W3Se5S (space group Cmc21) by HSE06+D3 -> V/N 18.6 Å³ per atom
Pt2Co (space group C2/m, No. 12) by r²SCAN (remark: the magnetic order is undecided) -> net magnetization 0.90 μB per atom
Y3Si2 (space group R-3, No. 148) by r²SCAN -> density 4.26 g cm⁻³, signed distance to the hull of all other phases (positive above) 57 meV/atom, cohesive energy (E_coh) 5.09 eV per atom, total density of states (TDOS) at E_F 0.57 per eV per atom
Pd9TaTi6 (space group Pmma, No. 51) by r²SCAN -> formation energy -0.55 eV per atom
SrCa5W2O12 (space group R3) by HSE06, of the electrons alone, at long wavelengths -> Δn 0.015, real part of the refractive index 1.919
InCuCo2Hf3Sb2(010) surface (space group Imm2, No. 44), without spin polarization by r²SCAN -> ionisation energy 4.09 eV
VIrO4 (space group P21, No. 4) by r²SCAN+U -> net magnetization 0.00 μB per atom
BiMn2Te (space group Pmma, No. 51) by r²SCAN -> V/N 24.4 Å³ per atom
FeTi2Si2 (space group C2/m, No. 12) by r²SCAN -> rigidity modulus 99 GPa, Young's modulus 243 GPa
ordered ZnGe0.5Si0.5As2 (space group I-4, No. 82) by r²SCAN -> optical dielectric constant calculated with r2SCAN 12.11
ReMnSbO7(0001) surface (space group P-3, No. 147) by r²SCAN+U+rVV10 -> ionization energy (IE) calculated with a semilocal XC functional 8.11 eV, electron affinity (semilocal DFT) 5.91 eV
Sc2W7 (space group I4/mmm), no spin by r²SCAN+rVV10 -> density 15.10 g cm⁻³, cohesive energy (E_coh) 7.23 eV per atom, total density of states (TDOS) at E_F 0.924 per eV per atom